First-principles data

According to DFT (r2SCAN), a (1 1 0)-oriented surface of Ca1 Mg1 Ni4 (space group F-43m, no. 216) has a surface formation energy of 1.5 J m⁻².
According to r2SCAN+rVV10, a (2 -1 0)-oriented surface of Ca2Zn(PO4)2·2H2O (space group P-1, no. 2) has a surface formation energy of 0.8 J m⁻².